r2SCAN with spin-orbit coupling predicts that hexagonal BaSb2Te4 [P63mc] (temperature: 300, doping: 20) has an inertial (conductivity) effective mass at room temperature with 10²⁰ electrons/cm³ of 0.62 m_0, a peak thermoelectric power factor (PF) for electrons at room temperature with a constant relaxation time of 10 fs of 2.1 μW/(cm K²), a best-axis power factor S²σ at optimal electron doping at room temperature for a relaxation time of 10 fs of 3.1 μW/(cm K²), a conductivity effective mass at a hole concentration of 10²⁰ cm⁻³ and 300 K of 1.09 m_0, a maximum p-type power factor at room temperature (τ = 10 fs) of 3.2 μW/(cm K²) and a maximum p-type power factor along the best axis at room temperature (τ = 10 fs) of 4.5 μW/(cm K²).